Computed values

Within HSE03, SiGe (R-3m) is found to have a theoretical band-gap energy of 0.85 eV. In the lab, Si0.5Ge0.5 (alloy, amorphous) shows an optical gap of 1.45 eV (film, hydrogenated a-Si,Ge:H, about 50 at.% Ge, glow discharge, Tauc plot).